compound	case	functional	lowest Wiberg bond order from Cd to the ligand's carboxyl O	highest Wiberg bond order from Cd to the ligand's carboxyl O	lowest Wiberg bond order from Cd to water	highest Wiberg bond order from Cd to water
[Cd(C2O4)2(H2O)2]²⁻ dianion in the aqueous phase	distorted octahedral, singlet, ligand bound by 4 carboxyl O; ligand, in any protonation state: oxalate	ωB97M-V/SMD//B3LYP-D4 with no outer waters	0.11	0.12	0.08	0.09